Calculated properties

Crystal & System & Theory & Remark & Result \\
\hline
amorphous indium zinc oxide with an atomic In:Zn ratio of 1:3 & O atom (bonded to 4 Zn; 2.75 Å from the defect) at an O vacancy holding one H (charge -1; as H on metal; the missing O was bonded to 1 In and 3 Zn; nearest metals Zn at 1.3 Å, In at 2.0 Å, Zn at 2.1 Å, Zn at 2.3 Å and Zn at 3.1 Å) & LAK on r2SCAN geometries & such values missed their lab check; a learned potential made the glass; it may ionize in a larger cell; metals trap two of the electrons, and in HSE06 such forms are almost never as stable as charge +1 & ¹⁷O C_Q 1.34 MHz \\
amorphous In-Ga-Zn-O (In:Ga:Zn = 1:4:1) & O atom (bonded to 3 Ga; 2.70 Å from the defect) at interstitial H (charge -1; as a hydroxyl; nearest metals Ga at 2.5 Å, Ga at 2.5 Å, Ga at 2.7 Å, Ga at 2.9 Å and Zn at 2.9 Å) & r2SCAN & such values missed their lab check; a learned potential made the glass; metals trap two of the electrons, and in HSE06 such forms are almost never as stable as charge +1; includes a lasting rearrangement of the glass & ¹⁷O C_Q 4.14 MHz; electric field gradient asymmetry parameter 0.53 \\
amorphous In-Ga-Zn-O (In:Ga:Zn = 5:1:6) & O atom (bonded to 2 In and 2 Zn; 3.96 Å from the defect) at interstitial H (charge -1; as H on metal; nearest metals In at 1.9 Å, In at 2.1 Å, Zn at 2.7 Å, Zn at 2.9 Å and In at 3.1 Å) & LAK on r2SCAN geometries & such values missed their lab check; a learned potential made the glass; usually not the lowest form at this charge & ¹⁷O C_Q 2.90 MHz \\
amorphous gallium zinc oxide with an atomic Ga:Zn ratio of 5:1 & O atom (bonded to 2 Ga and 1 Zn; 3.22 Å from the defect) at an O vacancy (charge 0; the missing O was bonded to 3 Ga; nearest metals Ga at 1.5 Å, Ga at 1.5 Å, Ga at 2.0 Å, Ga at 3.2 Å and Zn at 3.3 Å) & LAK on r2SCAN geometries & such values missed their lab check; a learned potential made the glass & ¹⁷O C_Q -4.63 MHz \\
amorphous indium zinc oxide with an atomic In:Zn ratio of 1:5 & O atom (bonded to 2 In and 2 Zn; 2.97 Å from the defect) at an O vacancy holding one H (charge -1; as H on metal; the missing O was bonded to 2 In and 2 Zn; nearest metals Zn at 1.8 Å, In at 2.3 Å, In at 2.4 Å, Zn at 2.7 Å and Zn at 3.6 Å) & LAK on r2SCAN geometries & such values missed their lab check; a learned potential made the glass; it may ionize in a larger cell; metals trap two of the electrons, and in HSE06 such forms are almost never as stable as charge +1 & ¹⁷O C_Q 2.10 MHz \\
amorphous gallium zinc oxide with an atomic Ga:Zn ratio of 1:5 & O atom (bonded to 1 Ga and 3 Zn at 1.84 to 2.22 Å), defect-free, quenched sample 6 & r2SCAN & such values missed their lab check; a learned potential made the glass & ¹⁷O C_Q 1.47 MHz; electric field gradient asymmetry parameter 0.24 \\
amorphous indium gallium oxide with an atomic In:Ga ratio of 1:1 & O atom (bonded to 3 Ga; 3.45 Å from the defect) at an O vacancy (charge 0; the missing O was bonded to 1 In and 2 Ga; nearest metals Ga at 1.5 Å, Ga at 1.7 Å, In at 2.3 Å, In at 3.5 Å and In at 3.6 Å) & LAK on r2SCAN geometries & such values missed their lab check; a learned potential made the glass & ¹⁷O C_Q 3.06 MHz \\
amorphous In-Ga-Zn-O (In:Ga:Zn = 10:1:1) & O atom (bonded to 4 In at 2.11 to 2.27 Å) (the lower in coupling of 2 such), defect-free, quenched sample 5 & r2SCAN & such values missed their lab check; a learned potential made the glass & ¹⁷O C_Q 1.54 MHz; electric field gradient asymmetry parameter 0.54 \\